DFT results

| compound | case | functional | remark | result |
|---|---|---|---|---|
| otherwise Br-terminated Si(001)-(2×1) | reaction GeH4(g) → GeH3* + H* (dissociative adsorption) at the two atoms of one dimer (bare Si and bare Si), cell cross-section 2.36 nm² parallel to the surface | transition-state theory on RPBE//r2SCAN+rVV10 | r2SCAN+rVV10 missed its lab check on barriers | log10 r (r in s⁻¹ per free site), from the gas phase at 1 Torr and 400 °C 0.3; log10 r (r in s⁻¹ per free site), from the gas phase at 1 Torr and 600 °C 0.9; log10 r (r in s⁻¹ per free site), from the gas phase at 1 Torr and 800 °C 1.3; log10 r (r in s⁻¹ per free site), from the gas phase at 1 Torr and 1000 °C 1.6 |
| hydroxylated α-cristobalite SiO2(101) with 4.9 single silanols per nm² | etch step (*O)2SiF2 + H2O(g) → (*O)SiF2(OH) + *OH (H2O breaking the Si-O back bond; once the site has reacted with 1 HF), simulation cell with a 1.63 nm² cross-section parallel to the surface | transition-state theory on r2SCAN+rVV10 | this method missed its lab check on barriers; a higher saddle may lie on the way | log10 r (r in s⁻¹ per free site) from the gas phase at 1 Torr, 250 °C -4.1; log10 r (r in s⁻¹ per free site) from the gas phase at 1 Torr, 600 °C -1.7; log10 of the kinetic constant in s⁻¹ for the adsorbed molecule passing over the barrier at 25 °C -8.6; log10 of the kinetic constant in s⁻¹ for the adsorbed molecule passing over the barrier at 250 °C 0.2; log10 of the kinetic constant in s⁻¹ for the adsorbed molecule passing over the barrier at 600 °C 5.0 |
| otherwise H-covered Si(001)-2×1 | reaction SiH3Cl(g) → SiH2Cl* + H* (dissociative adsorption; SiH2Cl goes to the Ge atom and H to the Si atom) at the two atoms of one dimer (bare Si and bare Ge), 2.36 nm² cell | transition-state theory on RPBE//r2SCAN+rVV10 | r2SCAN+rVV10 missed its lab check on barriers | log10 r (r in s⁻¹ per free site), from the gas phase at 1 Torr and 400 °C -1.0; log10 r (r in s⁻¹ per free site), from the gas phase at 1 Torr and 600 °C -0.3; log10 r (r in s⁻¹ per free site), from the gas phase at 1 Torr and 800 °C 0.2; log10 r (r in s⁻¹ per free site), from the gas phase at 1 Torr and 1000 °C 0.5 |
| dimerized Ge(100)-(2×1) with one terminal Ge-Cl bond per dimer atom | etch step (*Ge)2(*GeCl)GeCl + NH3(g) → (*Ge)2(*GeCl)Ge(NH2) + HCl(g) (NH3 replacing Cl), computational cell spanning 1.28 nm² in the surface plane | transition-state theory on HSE06-D3(BJ)//r2SCAN+rVV10 with a ωB97M-V cluster correction | r2SCAN+rVV10 missed its lab check on barriers; the products lie above the transition state; the saddle may be that of another motion | log₁₀ of the barrier-crossing rate (s⁻¹ per free site) from the gas phase at 25 °C and 1 Torr -6.8; log₁₀ of the barrier-crossing rate (s⁻¹ per free site) from the gas phase at 250 °C and 1 Torr -3.2; log₁₀ of the barrier-crossing rate (s⁻¹ per free site) from the gas phase at 600 °C and 1 Torr -1.1; log base 10 of the per-second reaction rate constant of the adsorbed species at 25 °C -1.0; log base 10 of the per-second reaction rate constant of the adsorbed species at 250 °C 4.6; log base 10 of the per-second reaction rate constant of the adsorbed species at 600 °C 7.6 |
| otherwise H-covered 4H-SiC(000-1) | reaction H2(g) + Cl* → H* + HCl(g) (exchange with a surface group; the two bonds swap partners) at a surface C atom, H on an adjacent C, 0.98 nm² surface cell | transition-state theory on HSE06-D3(BJ)//r2SCAN+rVV10 with a ωB97M-V cluster correction | not checked against measurements | log10 r (r in s⁻¹ per free site), from the gas phase at 1 Torr and 1100 °C -5.7; log10 r (r in s⁻¹ per free site), from the gas phase at 1 Torr and 1350 °C -3.9; log10 r (r in s⁻¹ per free site), from the gas phase at 1 Torr and 1600 °C -2.5 |